r²SCAN+rVV10 predicts that the reaction MoO2Br* + H2 → MoHO2* + HBr on non-crystalline Al2O3 with 7.2 OH nm⁻², on which O-H* + MoO2Br2 → O-MoO2Br* + HBr has taken place (1.11 nm² surface unit cell) (remark: one patch of a glass that a learned potential made; the slab has a lower form) has a d_TS(H–Br) of the bond formed in the reaction of 1.66 angstrom, a d_TS(Mo–H) of the bond formed in the reaction of 1.83 angstrom, a H-H separation in the transition state, bond broken in the reaction of 1.05 angstrom, a d_TS(Mo–Br) of the bond cleaved in the reaction of 2.97 angstrom, a minimum possible magnitude of the transition state's imaginary frequency of 263 1/cm and a ΔE_ZPE of the transition state with respect to the isolated reactants of 0.07 eV.